Calculated properties

bond scission CH₃CH₂OH* → CH₂CH₂OH* + H* on Mo(110) bearing 1.1 coadsorbed toluene per nm² (1.75 nm² cell) was studied in rev-vdW-DF2, where its C-H distance in the transition state (breaking bond) equals 1.50 Å, its magnitude of the transition state's imaginary frequency (rigid slab) equals 1077 cm-1, its net Bader charge on the adsorbate in the transition state equals -0.43 e and its zero-point correction to the forward barrier equals -0.16 eV.

Within rev-vdW-DF2, the reaction CH* → C* + H* on Al/Cu-terminated η2-CuAl(001) (axes b < c < a) is found to have a C-H distance in the transition state (breaking bond) of 1.81 Å, a magnitude of the transition state's imaginary frequency (rigid slab) of 1004 cm-1, a net Bader charge on the adsorbate in the transition state of -2.23 e and a zero-point correction to the forward barrier of -0.16 eV.

the CHCHCCHCH* + O* → CHCHCCHC* + OH* step on the (100) surface of Ir was studied in rev-vdW-DF2, where its C-H distance in the transition state (breaking bond) equals 1.42 Å, its H-O distance in the transition state (forming bond) equals 1.22 Å, its magnitude of the transition state's imaginary frequency (rigid slab) equals 1432 cm-1, its net Bader charge on the adsorbate in the transition state equals -1.22 e and its zero-point correction to the forward barrier equals -0.14 eV.

the reaction Ru(hfac)2(CO)2* → Ru(CF3C(O)CC(CF3)O)(hfac)(CO)2* + H* on Ru(0001) precovered with 0.6 hfac per nm² (1.59 nm² cell, hfac: hexafluoroacetylacetonate) was studied in rev-vdW-DF2, where its C-H distance in the transition state (breaking bond) equals 1.71 Å, its magnitude of the transition state's imaginary frequency (rigid slab) equals 929 cm-1, its net Bader charge on the adsorbate in the transition state equals -1.89 e and its zero-point correction to the forward barrier equals -0.18 eV.

the reaction CH3CH2OH* → CH2CH2OH* + H* on Rh(111) precovered with 1.9 acac per nm² (1.57 nm² cell, acac: acetylacetonate) was studied in rev-vdW-DF2, where its C-H distance in the transition state (breaking bond) equals 1.58 Å, its magnitude of the transition state's imaginary frequency (rigid slab) equals 763 cm-1, its net Bader charge on the adsorbate in the transition state equals 0.07 e and its zero-point correction to the forward barrier equals -0.15 eV.